MnNi2In3 (space group P4/mmm) (at 1.5 GPa) was studied in HSE06, where its computed band gap E$_{g}$ equals 0.00 eV.
Within evGW0@PBEsol, C$_{2}$H$_{4}$N$_{4}$ (space group P2$_{1}$/c, no. 14) (external pressure of 0.5 GPa) is found to have a computed band gap E$_{g}$ of 7.82 eV.